Calculated properties

crystal & system & method & remark & co-adsorption energy of the two reactant molecules (negative if bound) [eV] \\
\hline
NH2/NH-terminated β-Si3N4(0001) (6.0 NH2/nm², 6.0 NH/nm²) & etch step (*N)2(*NH)SiF + HCl(g) + NH3(g) → (*N)2SiClF···*NH2 + NH3(g) (HCl adding across the Si-N back bond (to *NH), with NH3 as the proton's relay), cell area 1.50 nm² & HSE06-D3(BJ)//r2SCAN+rVV10 with a CCSD(T) cluster correction & not checked against measurements; a proton is already shared or passed in the adsorbed state & -1.52 \\